Computed values

| compound | case | method | remark | ¹⁷O quadrupolar coupling constant C_Q [MHz] |
|---|---|---|---|---|
| amorphous InGaZnO4 (cooled at 270 K/ps) | O atom (bonded to 1 In, 1 Ga and 2 Zn at 1.86 to 2.26 Å), defect-free, quenched sample 8 | LAK on r2SCAN geometries | such values missed their lab check; a learned potential made the glass | 1.64 |
| amorphous In-Ga-Zn-O (In:Ga:Zn = 4:2:3) | O atom (bonded to 1 In and 2 Ga at 1.81 to 2.10 Å), defect-free, melt-quenched sample 6 | HSE06 on r2SCAN geometries | such values missed their lab check; a learned potential made the glass | 5.40 |